Computed values

α-LiAlO2 [R-3m] by r2SCAN -> shear modulus 115 GPa, Young's modulus 278 GPa, Poisson ratio 0.20, density 3.42 g/cm³, hydrostatic bulk modulus 150 GPa, universal anisotropy index 1.5 [experiment: density = 3.401 g/cm³ (α)]
Na6MnO4 [P63mc, hexagonal] by r2SCAN+U -> shear modulus 26.0 GPa, Young's modulus 67.9 GPa, Poisson ratio 0.31, density 2.88 g/cm³, hydrostatic bulk modulus 58.1 GPa, universal anisotropy index 0.30
Sc2NiSn6 [Cmmm, orthorhombic] by r2SCAN -> shear modulus 44.4 GPa, Young's modulus 111 GPa, Poisson ratio 0.25, density 7.09 g/cm³, hydrostatic bulk modulus 73.1 GPa, universal anisotropy index 0.15
Ba2Y3Te6 [C2/m, monoclinic] by r2SCAN+rVV10 -> shear modulus 21.8 GPa, Young's modulus 54.9 GPa, Poisson ratio 0.26, density 5.32 g/cm³, hydrostatic bulk modulus 37.9 GPa, universal anisotropy index 1.4